adsorbed HF on the Si termination of C49-TiSi<sub>2</sub>(021) (indexed with a < c < b) by r2SCAN+rVV10//rev-vdW-DF2 (remark: the same calculation in rev-vdW-DF2 missed its lab check on binding energies) → harmonic ΔG<sub>ads</sub> at 200 °C, 10 Pa 0.68 eV, harmonic ΔG<sub>ads</sub> at 300 °C, 10 Pa 0.87 eV, harmonic ΔG<sub>ads</sub> at 400 °C, 10 Pa 1.06 eV
gas-phase ion-pair formation e⁻ + FeCp(CO) → Fe(CO)⁺ + Cp⁻ + e⁻ by r2SCAN-D4//ωB97X-D3(BJ) (remark: not checked against measurements) → reaction threshold energy from thermochemistry at 0 K 9.40 eV